Simulation summary

DFT (PBE) predicts that rhombohedral ScTiCN (11-20) [R3m] (slab thickness = 7.8 Å) has a work function of 3.73 eV.

r²SCAN+D3(BJ)-ATM predicts that orthorhombic thorium digermanide (100) [Cmmm] (slab thickness = 6.0 Å) has a work function of 4.04 eV.

BLYP predicts that orthorhombic HfZrSi2 (010) [Pmc21] (slab thickness = 15.9 Å) has a work function of 3.19 eV.

DFT (PBE) predicts that monoclinic CuAl3 (010) [C2/m] (slab thickness = 4.2 Å) has a work function of 4.17 eV.